Computed values

Formula, Space group, System, Theory, Remark, Result, lab value
TiMnO₄, P2₁/c, "biaxial ε∥ = -2%, (001) plane", PBEsol, doubtful, hole mass (harmonic mean over directions) 1.798 m_e, -
MgS (magnesium sulfide), R3m, -, rVV10, -, hole mass (harmonic mean over directions) 0.745 m_e, -
KLiNb₂Se₆, R3, -, LDA, -, hole mass (harmonic mean over directions) 0.424 m_e, -
chalcopyrite zinc germanium phosphide, I-42d, "-1.5% biaxial strain in (110), no Poisson relaxation", GAM, -, "hole mass (harmonic mean over directions) 0.269 m_e; energy relative to the unstrained cell 5.962 meV/atom; mean in-plane stress, positive in tension -3.044 GPa", "unstrained ZnGeP2 (I-42d): hole mass 0.5 m_e (260 to 430 K, transport)"
BaCu₂TiS₄, I222, at p = 1.5 GPa, SCAN, -, hole mass (harmonic mean over directions) 0.488 m_e, -
GeAt₂, P6₃mc, in the SnAt₂ lattice, rev-vdW-DF2, doubtful, hole mass (harmonic mean over directions) 0.691 m_e, -
chalcopyrite magnesium silicon nitride, I-42d, -, WC, -, hole mass (harmonic mean over directions) 1.433 m_e, -
MgZrTe₂, P6₃/mmc, at p = 2 GPa, r2SCAN, -, hole mass (harmonic mean over directions) 0.613 m_e, -
InGaP2, P3m1, "+3% biaxial strain in the (0001) plane, other dimensions held", r2SCAN, -, "hole mass (harmonic mean over directions) 0.224 m_e; energy relative to the unstrained cell 21.23 meV/atom; mean in-plane stress, positive in tension 4.748 GPa", -
AgYF₄, P4/mmm, in the AgSbF₄ lattice, vdW-DF-C09, doubtful, hole mass (harmonic mean over directions) 7.297 m_e, -
BiS₂ (bismuth disulfide), C2/m, -, r²SCAN+D3(BJ), -, hole mass (harmonic mean over directions) 0.323 m_e, -
C18H14N2S4, P21/c, +1% biaxial strain in the (100) plane, vdW-DF-C09, doubtful, hole mass (harmonic mean over directions) 5.686 m_e, -
Pb2HfTiO6, P4/mmm, -, TASK, doubtful, hole mass (harmonic mean over directions) 0.523 m_e, -
SnC₂N₂O₂, P-1, -, HLE16, -, hole mass (harmonic mean over directions) 1.374 m_e, -
C₈H₇ClO₂Ru, P-1, -, HSE06+D3(BJ), doubtful, hole mass (harmonic mean over directions) 8.229 m_e, -
CdGeCl6, R-3, -, mBEEF, doubtful, hole mass (harmonic mean over directions) 2.377 m_e, -